{"compound": "RbNiBr3 (rubidium nickel tribromide)", "space_group": "No. 194", "method": "PBEsol+SOC", "remark": "not the ground state", "total magnetic moment per atom [μB per atom]": 0.40}
{"compound": "Hf6GaSb2", "space_group": "P-62m", "system": "Bi substituting for Sb, 1 in 6", "method": "WC", "N(E) within ~0.4 eV of E_F [states/eV per atom]": 0.406}
{"compound": "Na2CsH3", "space_group": "No. 71", "method": "TPSS", "average electron effective mass [m₀]": 0.52}
{"compound": "InNaGe", "space_group": "No. 216", "system": "sodium-site mercury, sublattice concentration 1/8", "method": "r2SCAN+SOC", "N(E) within ~0.4 eV of E_F [states/eV per atom]": 0.148}
{"compound": "SnAu2SrS4(0 1 0) surface", "space_group": "No. 23", "system": "slab thickness = 15.2 Å", "method": "r2SCAN", "surface energy σ [J/m^2]": 0.37}
{"compound": "Ni2GeSi", "space_group": "Pmc21", "system": "(010) surface, 16.9 Å film", "method": "LDA", "remark": "doubtful: it includes the strain energy of another functional's geometry", "surface energy σ [J/m^2]": 2.50}
{"compound": "CoPd2K2S4", "space_group": "No. 69", "method": "HISS", "total magnetic moment per atom [μB per atom]": 0.11}
{"compound": "HgAg2Se2", "space_group": "No. 12", "system": "neutral interstitial mercury, supercell size: 35 atoms", "method": "r2SCAN", "largest atomic shift in the host crystal [Å]": 0.797}
{"compound": "Mo2W3NbC3", "space_group": "No. 156", "system": "neutral interstitial carbon, supercell size: 36 atoms", "method": "r2SCAN-L", "N(E) within ~0.4 eV of E_F [states/eV per atom]": 0.469}
{"compound": "RhFe4Zr5", "space_group": "No. 123", "method": "PBEsol", "total magnetic moment per atom [μB per atom]": 0.09}
{"compound": "RuAs3", "space_group": "No. 2", "method": "HSE06", "calculated lowest direct bandgap [eV]": 1.581}
{"compound": "ordered Bi2S2.5Se0.5(0 1 0) surface", "space_group": "No. 12", "system": "slab thickness = 6.1 Å", "method": "PBEsol", "ionization potential (IP) [eV]": 5.29}
{"compound": "InNb3", "space_group": "No. 223", "system": "indium-site rhenium, sublattice concentration 1/8", "method": "r2SCAN+SOC", "remark": "doubtful: it includes the strain energy of another functional's geometry", "ΔE_sub [eV]": -0.91}
{"compound": "Al3Ga2PtSc3", "space_group": "No. 189", "system": "scandium-site zirconium, sublattice concentration 1/9", "method": "PBEsol", "ΔE_sub [eV]": 0.19}
{"compound": "MgCd4S3Se2", "space_group": "Cm", "system": "Hg substituting for Cd (site 4 of 4), 1 in 16", "method": "r2SCAN+rVV10", "calculated largest energy gap near the Fermi level [eV]": 1.508, "calculated energy separation between the highest filled and lowest empty states [eV]": 1.508}
{"compound": "InZn3Ag4Sr2", "space_group": "No. 21", "system": "zinc-site copper (8-fold site), sublattice concentration 1/9", "method": "r2SCAN+SOC", "N(E) within ~0.4 eV of E_F [states/eV per atom]": 0.447}
{"compound": "Nb5HfC4", "space_group": "No. 2", "method": "PBEsol", "remark": "doubtful: it relaxed to a cell whose proportions differ from the given one's by over 8%", "N(E) within ~0.4 eV of E_F [states/eV per atom]": 0.441}
{"compound": "NaK2SbO4(1 0 0) surface", "space_group": "No. 82", "system": "slab thickness = 15.3 Å", "method": "LDA", "electron affinity (EA) [eV]": 3.98}
{"compound": "CuZr2P", "space_group": "No. 38", "method": "r2SCAN", "a [Å]": 3.668, "b-axis length [Å]": 3.725, "unit-cell edge length c [Å]": 10.01}
{"compound": "ZrVO4F", "space_group": "C2/m", "method": "HSE06", "volume per atom [Å³ per atom]": 13.4}
{"compound": "Cd2STe", "space_group": "Pmn21", "system": "neutral Cu interstitial, 32-atom cell", "method": "HSE06", "calculated largest energy gap near the Fermi level [eV]": 1.062, "calculated energy separation between the highest filled and lowest empty states [eV]": 0.000}
{"compound": "Ag2BeGeSe4", "space_group": "No. 82", "system": "selenium-site sulfur, sublattice concentration 1/16", "method": "HSE06", "calculated largest energy gap near the Fermi level [eV]": 1.746, "calculated energy separation between the highest filled and lowest empty states [eV]": 1.746}
{"compound": "W2Mo3AlN6", "space_group": "P3m1", "system": "neutral Mo vacancy (site 3 of 3), 48-atom cell", "method": "LDA", "N(E) within ~0.4 eV of E_F [states/eV per atom]": 0.552}
{"compound": "La2ScAg", "space_group": "P4mm", "system": "(110) surface, 20.1 Å film", "method": "PBEsol", "N(E) within ~0.2 eV of E_F [states/eV per atom]": 1.341}
{"compound": "niobium gallium carbide MAX phase", "space_group": "No. 194", "system": "carbon-site silicon, sublattice concentration 1/8", "method": "r2SCAN-L", "remark": "doubtful: it includes the strain energy of another functional's geometry", "ΔE_sub [eV]": 3.20}
{"compound": "Sc3Pd4Ag", "space_group": "R-3m", "system": "W substituting for Sc (8-fold site), 1 in 12", "method": "MS1", "N(E) within ~0.4 eV of E_F [states/eV per atom]": 0.582}
{"compound": "LiSbF6 (lithium hexafluoroantimonate(V))", "space_group": "No. 148", "method": "r2SCAN", "heat of formation [eV atom⁻¹]": -2.74}
{"compound": "IrRh2Co5", "space_group": "I4/mmm", "method": "MACE-MPA-0 (machine-learned potential)", "G_Hill [GPa]": 121.5, "E_VRH [GPa]": 309.5, "stiffness matrix element C11 [GPa]": 410.8, "stiffness matrix element C12 [GPa]": 97.10, "stiffness matrix element C13 [GPa]": 175.2, "stiffness matrix element C33 [GPa]": 331.2}
{"compound": "HfSn2GeO8", "space_group": "Immm", "system": "neutral O vacancy (next to 1 Ge, 1 Hf and 1 Sn), 24-atom cell", "method": "PBEsol", "onset energy of strong light absorption (abs. coeff. 10/μm) [eV]": 2.154, "reflectivity R(λ = 589 nm) [%]": 23.44, "refractive index at 589 nm": 2.826, "extinction coefficient κ (λ = 589 nm)": 0.355, "refractive index at 193 nm": 2.431, "extinction coefficient κ (λ = 193 nm)": 1.025}
{"compound": "Ca2SnO4", "space_group": "Pbam", "system": "(100) surface, 5.7 Å film", "method": "r2SCAN", "ionization potential (IP) [eV]": 5.45}
{"compound": "GaCdCuS3(0 1 0) surface", "space_group": "No. 8", "system": "slab thickness = 3.8 Å", "method": "HSE12s", "calculated band-gap energy [eV]": 2.96}
{"compound": "CsBr3 (cesium tribromide)", "space_group": "No. 166", "system": "(11-20)-oriented surface, slab thickness = 12.8 Å", "method": "HISS+SOC", "remark": "doubtful: it includes the strain energy of another functional's geometry", "surface energy σ [J/m^2]": 0.06}